Formula & Space group & System & Functional & Remark & Energy of substitution [eV] \\
\hline
D022 NbAl3 & I4/mmm & Pd substituting for Nb, 1 in 9 & r²SCAN & - & 1.05 \\
Zr$_{2}$Si (dizirconium silicide) & I4/mcm & Sb-on-Zr substitution, 1 in every 16 substituted & AM05 & doubtful: it includes the strain energy of another functional's geometry & 1.25 \\
LaMn7O12 & Im-3 & Sn substituting for Mn (4-fold site), 1 in 14 & OFR2 & doubtful: it includes the strain energy of another functional's geometry & 1.86 \\
RhCo$_{3}$Sb$_{12}$ & R$\bar{3}$ & Bi-on-Sb substitution (next to 1 Co, 1 Rh and 2 Sb), 1 in every 24 substituted & rVV10 & doubtful: it includes the strain energy of another functional's geometry & 0.34 \\
Ta$_{3}$W$_{4}$Cr & P4/mmm & Mo-on-Cr substitution, 1 in every 4 substituted & AM05 & doubtful: it includes the strain energy of another functional's geometry & -0.44 \\
Sc$_{5}$ZrAu$_{4}$ & P4/mmm & Ag-on-Au substitution (site 2 of 2), 1 in every 16 substituted & rev-vdW-DF2 & doubtful: it includes the strain energy of another functional's geometry & 1.08 \\
Ca2Rh4Sn3Sb & C222 & Bi substituting for Sn (4-fold site), 1 in 9 & r²SCAN & - & 0.84 \\
ZrNb$_{3}$C$_{3}$ & R3m & Ti-on-Zr substitution, 1 in every 4 substituted & vdW-DF-C09 & doubtful: it includes the strain energy of another functional's geometry & -0.09 \\
Fe2O3 & R-3c & Ge substituting for O, 1 in 24 & HSE06 & doubtful: it includes the strain energy of another functional's geometry & 0.32 \\
CaYRh$_{4}$Ge$_{4}$ & Cmmm & Ir-on-Rh substitution, 1 in every 12 substituted & PET-OMat-S (machine-learned potential) & - & 0.30 \\
ZnBi$_{2}$O$_{4}$ & C2/m & Ge-on-Bi substitution, 1 in every 8 substituted & r2SCAN+rVV10 & doubtful: it includes the strain energy of another functional's geometry & 0.48 \\
Sr$_{2}$RuRhO$_{6}$ & R$\bar{3}$ & Na-on-Sr substitution, 1 in every 6 substituted & PBEsol & - & 3.44 \\
TaAs (tantalum arsenide) & I4$_{1}$md & Nb-on-As substitution, 1 in every 18 substituted & BEEF-vdW & doubtful: it includes the strain energy of another functional's geometry & 3.50 \\
Cs4CdZnPb2 & C2/m & Ag substituting for Cd, 1 in 4 & r²SCAN & - & 0.64 \\
LaYOs$_{4}$ & F$\bar{4}$3m & Sr-on-Y substitution, 1 in every 4 substituted & BLYP & doubtful: it includes the strain energy of another functional's geometry & 1.24 \\
Ba$_{3}$ScRu$_{2}$O$_{9}$ & P$\bar{3}$m1 & K-on-Ba substitution (site 1 of 2), 1 in every 6 substituted & WC & doubtful: it includes the strain energy of another functional's geometry & 3.09 \\
ZrMo2VS8 & Imm2 & In substituting for Mo, 1 in 4 & PBEsol & doubtful: it includes the strain energy of another functional's geometry & 4.94 \\
TiVCrMn & P4mm & Fe-on-Mn substitution, 1 in every 8 substituted & r2SCAN+rVV10 & - & -0.14 \\
Ca2LaCu4Si4 & C2/m & Ag substituting for Cu (3-fold site), 1 in 12 & HSE06 & - & 0.31 \\
Sc$_{2}$GaAl$_{3}$N$_{6}$ & P4mm & Y-on-Sc substitution (site 1 of 2), 1 in every 8 substituted & r2SCAN+SOC & - & 1.99 \\
BeAg2SnTe4 & I-42m & Hg substituting for Ag, 1 in 8 & PBEsol & - & -0.06 \\
MnGa$_{12}$ & Im$\bar{3}$ & Co-on-Mn substitution, 1 in every 4 substituted & PBEsol & doubtful & -0.21 \\
hcp Ru & P63/mmc & Y substituting for Ru, 1 in 36 & MACE-MPA-0 (machine-learned potential) & - & 1.73 \\
HfPd$_{6}$Ag & P4/mmm & Au-on-Ag substitution, 1 in every 4 substituted & PET-MAD-S 1.6 (machine-learned potential) & - & -0.05 \\
CuZn$_{2}$GaTe$_{4}$ & I$\bar{4}$2m & Br-on-Te substitution, 1 in every 16 substituted & PBEsol & - & 0.49 \\
Y$_{8}$C$_{3}$NS$_{4}$ & R$\bar{3}$m & Te-on-S substitution (site 2 of 2), 1 in every 8 substituted & vdW-DF3-opt2 & doubtful: it includes the strain energy of another functional's geometry & 2.75 \\
SiO2 & P1 & Pd substituting for Si (site 2 of 4), 1 in 8 & HSE06 & - & 10.98 \\
TiNb$_{2}$WC$_{2}$ & Pm & O-on-C substitution (next to 5 Nb and 1 Ti), 1 in every 8 substituted & r²SCAN & - & -2.70 \\
BaCu$_{2}$InS$_{4}$ & I$\bar{4}$2m & Al-on-In substitution, 1 in every 4 substituted & PBEsol & - & -1.34 \\
A15 V$_{3}$Pt & - & Zr-on-vanadium substitution, 1 in every 24 substituted & MACE-MPA-0 (machine-learned potential) & - & 0.67 \\
wurtzite cadmium sulfide & P6$_{3}$mc & Ge-on-Cd substitution, 1 in every 18 substituted & optPBE-vdW & doubtful: it includes the strain energy of another functional's geometry & 1.33 \\
ordered InSe$_{0.75}$S$_{0.25}$ & - & Cl-on-Se substitution (site 3 of 3) in a sheet, 1 in every 12 substituted & r²SCAN & doubtful & 0.62 \\